Calculated properties

dissociative electron attachment to gas-phase W(N2) giving W⁻ + N2
functional: r2SCAN-D4//ωB97X-D3(BJ)
remark: not checked against measurements; includes a large, rough spin-orbit shift; a ground state's spin is unsure
thermodynamic threshold energy at 0 K: -0.15 eV

the gas-phase dissociative ionization e⁻ + AsClBr2 → AsClBr + Br⁺ + 2 e⁻
functional: B2GP-PLYP-D3(BJ)//ωB97X-D3(BJ)
remark: not checked against measurements
thermodynamic threshold energy at 0 K: 14.21 eV

the gas-phase dissociative electron attachment e⁻ + ZnCl2(OMe2) → ZnCl(OMe2)⁻ (as loosely held pieces) + Cl
functional: PBE0-D3(BJ)//ωB97X-D3(BJ)
remark: not checked against measurements
thermodynamic threshold energy at 0 K: 2.69 eV

the gas-phase dissociative ionization e⁻ + WH2Cl2 → WHCl2 + H⁺ + 2 e⁻
functional: PBE0-D3(BJ)//ωB97X-D3(BJ)
remark: not checked against measurements
thermodynamic threshold energy at 0 K: 16.45 eV